Calculated properties

compound; system; method; remark; result
surface reaction CH2CH* + O* ⟶ C2H2* + OH* on the Ru(10-15) slab; -; RPBE//rev-vdW-DF2; -; activation energy E_a (reference: reactants adsorbed separately) 1.41 eV
Langmuir–Hinshelwood step H2O* + Cl* → HCl* + OH* on the (111) surface of Rh precovered with 6.0 Cl per nm²; surface cell area 1.01 nm²; optB88-vdW//rev-vdW-DF2; "the same calculation in rev-vdW-DF2 missed its lab check on clean surfaces' barriers; the barrier may be too high, as the path starts above the reactants' lowest state"; "activation energy E_a (reference: reactants adsorbed separately) 1.47 eV; activation barrier for the back reaction starting from separately adsorbed products 0.23 eV"
the reaction (Cp)* + O* → cyclo[CCHCHCHCH]* + OH* on Mo(321); -; RPBE//rev-vdW-DF2; -; activation energy E_a (reference: reactants adsorbed separately) 1.09 eV